Simulation summary

With harmonic transition-state theory on RPBE//rev-vdW-DF2, we obtain for the reaction (CH3)2NNH2* → N(CH3)2* + NH2* on Ru(0001) precovered with 5.9 Cl per nm² (1.02 nm² cell) (remark: any barrier to entering the layer is left out; may be too fast, as any rise to the separated fragments isn't counted) a log10(reaction probability per collision from the gas) at 300 °C, site blocking by the layer ignored of -13.0.
Calculations on the elementary step *N2H4 → 2 *NH2 on Mo(321) in the presence of 3.6 preadsorbed N(CH3)2 species per nm² (supercell area of 1.11 nm²) with harmonic transition-state theory on r2SCAN+rVV10//rev-vdW-DF2 (remark: the same calculation in rev-vdW-DF2 missed its lab check on clean surfaces' barriers; any barrier to entering the layer is left out) yield a log10(reaction probability per collision from the gas) at 300 °C, site blocking by the layer ignored of 0.0.
Calculations on the reaction Ir(C2H4)2(Cp)* → Ir(cyclo[CCHCHCHCH])(C2H4)2* + H* on Ir(111) precovered with 5.6 CO per nm² (supercell area of 1.61 nm²) with harmonic transition-state theory on r2SCAN+rVV10//rev-vdW-DF2 (remark: the same calculation in rev-vdW-DF2 missed its lab check on clean surfaces' barriers; any barrier to entering the layer is left out; may be too fast, as any rise to the separated fragments isn't counted) yield a log10(reaction probability per collision from the gas) at 300 °C, site blocking by the layer ignored of 0.0.
With harmonic transition-state theory on r2SCAN+rVV10//rev-vdW-DF2, we obtain for the reaction Rh(CH2CHCHCH2)(Cp)* → Rh(Cp)* + CH2CHCHCH2* on Rh(111) precovered with 5.7 NH per nm² (1.57 nm² cell) (remark: the same calculation in rev-vdW-DF2 missed its lab check on clean surfaces' barriers; the barrier may be too high, as the path starts above the reactants' lowest state; the saddle has no imaginary mode on a rigid slab; DFT didn't follow the whole path; the slab's lower magnetic state isn't used; may be too fast, as any rise to the separated fragments isn't counted) a log10(reaction probability per collision from the gas) at 300 °C, site blocking by the layer ignored of -1.1.
With harmonic transition-state theory on RPBE//rev-vdW-DF2, we obtain for the elementary step Si2H6* → 2 SiH3* on a NbSi2(10-12) slab with Si termination and 7.8 CH3O/nm² precoverage (supercell area of 1.53 nm²) (remark: the surface itself rearranges; the barrier may be too low, as DFT didn't follow the whole path) a log10(reaction probability per collision from the gas) at 300 °C, site blocking by the layer ignored of -38.6.
With harmonic transition-state theory on r2SCAN+rVV10//rev-vdW-DF2, we obtain for the reaction Cu(P(CH3)3)(acac)* → Cu(acac)* + P(CH3)3* on Al-terminated θ-CuAl2(001) precovered with 15.9 Al per nm² (1.83 nm² cell, acac: acetylacetonate) (remark: the same calculation in rev-vdW-DF2 missed its lab check on clean surfaces' barriers; may be too fast, as any rise to the separated fragments isn't counted) a common logarithm of the reaction probability per molecule striking the surface from the gas at 300 °C of 0.0.
With harmonic transition-state theory on r2SCAN+rVV10//rev-vdW-DF2, we obtain for the reaction SiHCl3* → SiHCl2* + Cl* on Si-terminated tetragonal MoSi2(112) precovered with 6.5 Br per nm² (1.24 nm² cell) (remark: the same calculation in rev-vdW-DF2 missed its lab check on clean surfaces' barriers; the layer has a lower arrangement that the search missed; the barrier may be too high, as the path starts above the reactants' lowest state; the surface itself rearranges; counts from the reactant's rearranged layer; the top may be too high, as its layer is in a higher form than the reactant's) a log10(reaction probability per collision from the gas) at 300 °C, site blocking by the layer ignored of -22.3.
With harmonic transition-state theory on r2SCAN+rVV10//rev-vdW-DF2, we obtain for MoO2Br2(a) → MoOBr2(a) + O(a) on Si-terminated Mo3Si(110) predosed to a coverage of 14.8 H atoms/nm² (supercell area of 1.35 nm²) (remark: the same calculation in rev-vdW-DF2 missed its lab check on clean surfaces' barriers; the barrier may be too high, as the path starts above the reactants' lowest state; the layer rearranges into a higher form than its reference, and a lower one may exist; may be too fast, as any rise to the separated fragments isn't counted) a log10(reaction probability per collision from the gas) at 300 °C, site blocking by the layer ignored of 0.0.
Calculations on the reaction AlH3(N(CH3)3)* → AlH3* + N(CH3)3* on Al/Sc-terminated Al3Sc(111) precovered with 6.9 Cl per nm² (supercell area of 1.16 nm²) with harmonic transition-state theory on RPBE//rev-vdW-DF2 (remark: only an estimate, as no saddle converged; may be too fast, as any rise to the separated fragments isn't counted) yield a log10(reaction probability per collision from the gas) at 300 °C, site blocking by the layer ignored of -7.7.
With harmonic transition-state theory on optB88-vdW//rev-vdW-DF2, we obtain for the reaction Ru(CO)5* → Ru(CO)4* + CO* on Al-terminated RuAl(100) precovered with 22.3 Ru per nm² (1.61 nm² cell) (remark: the same calculation in rev-vdW-DF2 missed its lab check on clean surfaces' barriers; the program warned about an electronic state; the search may have missed a lower arrangement of the layer; no saddle was found on the path; may be too fast, as any rise to the separated fragments isn't counted) a common logarithm of the reaction probability per molecule striking the surface from the gas at 300 °C of 0.0.
Calculations on the elementary reaction SiH2I2* → SiHI2* + H* on the Si-terminated (111) surface of C54-phase TiSi2 at a preadsorbed Br coverage of 8.8 nm⁻² (supercell area of 1.36 nm²) with harmonic transition-state theory on optB88-vdW//rev-vdW-DF2 (remark: the same calculation in rev-vdW-DF2 missed its lab check on clean surfaces' barriers; the layer has a lower arrangement that the search missed; the barrier may be too high, as the path starts above the reactants' lowest state; the surface itself rearranges; counts from the reactant's rearranged layer; the top may be too high, as its layer is in a higher form than the reactant's; the search may have missed a lower arrangement of the layer; may include a further rebuilding of the surface; the layer is metastable) yield a log10(reaction probability per collision from the gas) at 300 °C, site blocking by the layer ignored of -17.7.
With harmonic transition-state theory on r2SCAN+rVV10//rev-vdW-DF2, we obtain for the dissociation of adsorbed SiHCl3 into adsorbed SiHCl2 and Cl on CH2CHCH2-precovered Co/Si-terminated CoSi(100) (3.4 CH2CHCH2/nm²) (supercell area of 1.17 nm²) (remark: the same calculation in rev-vdW-DF2 missed its lab check on clean surfaces' barriers; the barrier may be too high, as the path starts above the reactants' lowest state; the layer rearranges into a higher form than its reference, and a lower one may exist; the barrier may be too low, as DFT didn't follow the whole path; the slab's lower magnetic state isn't used) a log10(reaction probability per collision from the gas) at 300 °C, site blocking by the layer ignored of -1.9.
With harmonic transition-state theory on RPBE//rev-vdW-DF2, we obtain for the surface reaction SiH2Cl2* → SiH2Cl* + Cl* on silicon-terminated NiSi2(111) precovered with 5.2 CH2CHCH2/nm² (supercell area of 1.15 nm²) (remark: the layer has a lower arrangement that the search missed; the surface itself rearranges; the layer rearranges into a higher form than its reference, and a lower one may exist; the search may have missed a lower arrangement of the layer; the barrier may be too low, as DFT didn't follow the whole path) a log10(reaction probability per collision from the gas) at 300 °C, site blocking by the layer ignored of -22.8.
Calculations on the reaction Al(CH3)3* → Al(CH3)2* + CH3* on Al/Ir-terminated IrAl(110) precovered with 2.9 PF3 per nm² (supercell area of 1.02 nm²) with harmonic transition-state theory on RPBE//rev-vdW-DF2 (remark: no saddle, as the path falls straight to the products) yield a log10(reaction probability per collision from the gas) at 300 °C, site blocking by the layer ignored of -9.5.
With harmonic transition-state theory on rev-vdW-DF2, we obtain for SiH3N(CH3)2(a) → N(CH3)2(a) + SiH3(a) on Si-terminated TaSi2(10-12) with 7.9 adsorbed CH3O per nm² (supercell area of 1.53 nm²) (remark: this method missed its lab check on clean surfaces' barriers; the layer has a lower arrangement that the search missed; the surface itself rearranges; counts from the reactant's rearranged layer; the top may be too high, as its layer is in a higher form than the reactant's; the search may have missed a lower arrangement of the layer; may include a further rebuilding of the surface; only an estimate, as no saddle converged; may be too fast, as any rise to the separated fragments isn't counted) a log10(reaction probability per collision from the gas) at 300 °C, site blocking by the layer ignored of -15.8.